With r²SCAN+rVV10, we obtain for monoclinic ZrTe3 in P21/m a D_calc of 6.64 g/cc, an energy relative to the most stable decomposition products of -15 meV per atom, an atomisation energy per atom of 4.17 eV atom⁻¹ and a D(EF) of 0.30 per eV per atom. Experimentally, it has a density of 6970 kg/m³.

Calculations on cubic Ca3AsBr3 in Pm-3m with DFT (r2SCAN) yield a D_calc of 3.47 g/cc, an energy relative to the most stable decomposition products of 6 meV per atom and an atomisation energy per atom of 3.92 eV atom⁻¹.